Simulation summary

[MACE-MPA-0 (machine-learned potential)] MnNi7 (Fm-3m, #225): atomic volume = 11 Å3/atom
[LDA] gamma-TiCu (P4/nmm, #129), +2.4% biaxial strain parallel to (100) (remark: without LO-TO splitting): highest phonon wavenumber at q = 0 (without LO–TO splitting) = 309 cm⁻¹